| Crystal | Method | Remark | Standard deviation over samples of the transition level (+1/-1, between each charge's most stable site, counting only the hydride at -1) [eV] |
|---|---|---|---|
| low-density amorphous InGaZnO₄ (mass density 5.53 g/cm³) containing an H_i defect | DD-PBE0 | a learned potential made the glass; not checked against measurements | 0.10 |